Simulation summary

At the TASK on r2SCAN geometries level, C2/m β-Ga2O3 with 2.5% Mo substitution on the Ga sublattice (9.5×10²⁰ dopants/cm³) (charge-neutral periodic doping, site bonded to 6 oxygen atoms, cell fixed to the undoped r2SCAN lattice, no spin-orbit interaction) (remark: not checked against measurements) shows a mean energy of the majority-spin Mo d level in the conduction band (above the valence band edge) of 6.73 eV, a bottom of the majority-spin Mo d level in the conduction band (above the valence band edge) of 6.52 eV, a top of the majority-spin Mo d level in the conduction band (above the valence band edge) of 7.10 eV, a filling of the majority-spin Mo d level in the conduction band of 0.0 % and a share on Mo of the majority-spin Mo d level in the conduction band of 45 %.
According to DFT-r2SCAN, In2O3 (Ia-3) doped on In sites at an atomic ratio Mo/(Mo + In) = 6.25% (1.9×10²¹ cm⁻³) (neutral dopants periodically arranged on sites of symmetry -3 with 6-fold oxygen coordination, undoped lattice constants from r2SCAN, SOC omitted) (remark: not checked against measurements; another form is close in energy, and other methods may prefer it; dopant states pin the Fermi level, so the carrier count is an estimate) has a mean energy of the majority-spin Mo d level in the conduction band (above the valence band edge) of 2.27 eV, a bottom of the majority-spin Mo d level in the conduction band (above the valence band edge) of 2.10 eV, a top of the majority-spin Mo d level in the conduction band (above the valence band edge) of 2.36 eV, a filling of the majority-spin Mo d level in the conduction band of 95 % and a share on Mo of the majority-spin Mo d level in the conduction band of 76 %.